Task: estimate the PBEsol, with independent particles result for Nb6Mo5Pt in Immm, orthorhombic (gap: HSE06).
Answer: thickness for an optical density of 3 at 193 nm 37 nm, film's refractive index n at 193 nm 1.01 and film's extinction coefficient k at 193 nm 2.95

Q: What does r2SCAN, with independent particles give for V5C2 in C2/c, monoclinic (gap: HSE06)?
A: The thickness for an optical density of 3 at 193 nm is 40 nm, the film's refractive index n at 193 nm is 1.88 and the film's extinction coefficient k at 193 nm is 2.62.

Q: What does r2SCAN, with independent particles give for AgNiPd2O6 in C2/m, monoclinic (gap: own)?
A: The thickness for an optical density of 3 at 193 nm is 77 nm, the film's refractive index n at 193 nm is 1.24 and the film's extinction coefficient k at 193 nm is 1.44.

Q: What does r2SCAN, with independent particles give for ScPtIn in P-62m, hexagonal (gap: HSE06)?
A: The thickness for an optical density of 3 at 193 nm is 54 nm, the film's refractive index n at 193 nm is 1.30 and the film's extinction coefficient k at 193 nm is 2.03.

Q: What does r2SCAN, with independent particles give for Sc3Bi2Te in C2/m, monoclinic (gap: HSE06)?
A: The thickness for an optical density of 3 at 193 nm is 56 nm, the film's refractive index n at 193 nm is 1.56 and the film's extinction coefficient k at 193 nm is 1.95.

Q: What does r2SCAN, with independent particles give for IrAl3 in P6_3/mmc, hexagonal (gap: HSE06)?
A: The thickness for an optical density of 3 at 193 nm is 36 nm, the film's refractive index n at 193 nm is 2.43 and the film's extinction coefficient k at 193 nm is 2.82.

Q: What does r2SCAN, with independent particles give for SrZn4Ge2 in Cmmm, orthorhombic (gap: HSE06)?
A: The thickness for an optical density of 3 at 193 nm is 57 nm, the film's refractive index n at 193 nm is 0.50 and the film's extinction coefficient k at 193 nm is 2.06.

Q: What does r2SCAN, with independent particles give for ZrPdSb in Pnma (gap: HSE06)?
A: The thickness for an optical density of 3 at 193 nm is 49 nm, the film's refractive index n at 193 nm is 1.90 and the film's extinction coefficient k at 193 nm is 2.14.

Task: estimate the r2SCAN, with independent particles result for TiW2Si6 in C222, orthorhombic (gap: HSE06).
Answer: thickness for an optical density of 3 at 193 nm 28 nm, film's refractive index n at 193 nm 2.37 and film's extinction coefficient k at 193 nm 3.58

Q: What does r2SCAN, with independent particles give for YCoSb2 in P4/nmm, tetragonal (gap: HSE06)?
A: The thickness for an optical density of 3 at 193 nm is 47 nm, the film's refractive index n at 193 nm is 1.59 and the film's extinction coefficient k at 193 nm is 2.27.

Q: What does r2SCAN, with independent particles give for HfCuSiAs in P4/nmm, tetragonal (gap: HSE06)?
A: The thickness for an optical density of 3 at 193 nm is 40 nm, the film's refractive index n at 193 nm is 2.00 and the film's extinction coefficient k at 193 nm is 2.65.

Q: What does r2SCAN, with independent particles give for WC-type HfS in P-6m2, hexagonal (gap: HSE06)?
A: The thickness for an optical density of 3 at 193 nm is 48 nm, the film's refractive index n at 193 nm is 2.75 and the film's extinction coefficient k at 193 nm is 2.13.

Task: estimate the r2SCAN, with independent particles result for Sc6ZnTe2 in P-62m, hexagonal (gap: HSE06).
Answer: thickness for an optical density of 3 at 193 nm 62 nm, film's refractive index n at 193 nm 1.64 and film's extinction coefficient k at 193 nm 1.73

Task: estimate the r2SCAN, with independent particles result for Y4Pd2InGe4 in C2/m (gap: HSE06).
Answer: thickness for an optical density of 3 at 193 nm 55 nm, film's refractive index n at 193 nm 1.52 and film's extinction coefficient k at 193 nm 1.97

Task: estimate the r2SCAN, with independent particles result for Ta4MoMn in P4/mmm, tetragonal (gap: HSE06).
Answer: thickness for an optical density of 3 at 193 nm 35 nm, film's refractive index n at 193 nm 1.60 and film's extinction coefficient k at 193 nm 3.04

Q: What does r2SCAN, with independent particles give for NaCd4As3 in R-3m, rhombohedral (gap: HSE06)?
A: The thickness for an optical density of 3 at 193 nm is 55 nm, the film's refractive index n at 193 nm is 0.95 and the film's extinction coefficient k at 193 nm is 2.04.